{"formula": "diamond cubic elemental silicon", "sg": "#227", "case": "In–vacancy pair (InSi–VSi), charge -2, spin 1/2, about C2h symmetry, nucleus: Si with 4 Si at 2.35 to 2.36 Å, 3.91 Å from the atom with the most spin, mean of 4 alike", "xc": "r²SCAN on HSE06 geometries", "remark": "the isotropic part lacks core polarization", "isotropic ²⁹Si hyperfine coupling a [MHz]": -10.5, "axial ²⁹Si hyperfine coupling b (A∥ = a + 2b) [MHz]": -2.08}
{"formula": "4H-SiC", "sg": "P63mc", "case": "Fe on Si's site, 4H polytype, charge -1, spin 5/2, on the hexagonal site of Si, about C3v symmetry, nucleus: Si with 4 C at 1.85 to 1.90 Å, 3.08 Å from the atom with the most spin, mean of 3 alike", "xc": "DD-PBE0 on HSE06 geometries", "remark": "the isotropic part lacks core polarization", "isotropic ²⁹Si hyperfine coupling a [MHz]": -3.21, "axial ²⁹Si hyperfine coupling b (A∥ = a + 2b) [MHz]": -0.65}
{"formula": "low quartz (silicon(IV) oxide)", "case": "substitutional C impurity at the O site (CO), charge +1, spin 1/2, about C1 symmetry, nucleus: Si with 3 O at 1.61 to 1.64 Å and 1 C at 1.85 Å, 1.85 Å from the atom with the most spin", "xc": "r²SCAN on HSE06 geometries", "remark": "this charge is never the stable one; the isotropic part lacks core polarization", "isotropic ²⁹Si hyperfine coupling a [MHz]": 36.8, "axial ²⁹Si hyperfine coupling b (A∥ = a + 2b) [MHz]": -2.76}
{"formula": "beta-trisilicon tetranitride", "sg": "#176", "case": "substitutional Sn impurity at the Si site (SnSi), charge -1, spin 1/2, about Cs symmetry, nucleus: Si with 4 N at 1.68 to 1.76 Å, 3.07 Å from the atom with the most spin, mean of 2 alike", "xc": "HSE06", "remark": "this charge is never the stable one; the isotropic part lacks core polarization", "isotropic ²⁹Si hyperfine coupling a [MHz]": 7.33, "axial ²⁹Si hyperfine coupling b (A∥ = a + 2b) [MHz]": -0.47}
{"formula": "zinc-blende SiGe", "sg": "F-43m", "case": "interstitial H next to interstitial O, an ordered alloy, charge 0, spin 1/2, about Cs symmetry, nucleus: Si with 4 Ge at 2.38 to 2.40 Å, 2.38 Å from the atom with the most spin", "xc": "r²SCAN on HSE06 geometries", "remark": "this charge is never the stable one; the isotropic part lacks core polarization", "isotropic ²⁹Si hyperfine coupling a [MHz]": -30.4, "axial ²⁹Si hyperfine coupling b (A∥ = a + 2b) [MHz]": -4.29}